Cu (Fm-3m), adsorbed atomic F on the (100) surface, stepped (9 -1 1) surface without reconstruction, 11.4 Å terraces, step edges parallel to [011], one F for every 7.6 Å of step, at the terrace center and 4-fold coordinated by terrace Cu by DFT (PBEsol) (remark: not checked against measurements) → relative energy ΔE with respect to the most favorable terrace site 0.00 eV